Computed values

- clean (1-102)-oriented α-Al₂O₃ surface, surface O atom (bonded to 4 Al; 0.9 Å below the surface's top heavy atom; one of 10 alike): r2SCAN+rVV10 minimum O–Al bond length 1.87 Å, d_max(O–Al) 1.99 Å